Calculated properties

TlGaS2 (P-6m2)
functional: r2SCAN+rVV10
remark: doubtful: it includes the strain energy of another functional's geometry
formation energy per atom: -0.48 eV/atom

rhenium molybdenum sulfide ReMo₃S₈ (Imm2, orthorhombic)
functional: optB88-vdW
formation energy per atom: -0.92 eV/atom